Simulation summary

Compound  System  Functional  ²⁷Al nuclear quadrupole coupling constant (NQCC) [MHz]  N↑ − N↓ in the atom's Voronoi cell [electrons]
2H-AlN  Be_Al–S_N center, charge +1, spin 1/2, about Cs symmetry, nucleus: Al with 4 N at 1.87 to 1.90 Å, 1.9 Å from the atom with the most spin, mean of 2 alike  PBEsol on HSE06 geometries  4.52  0.001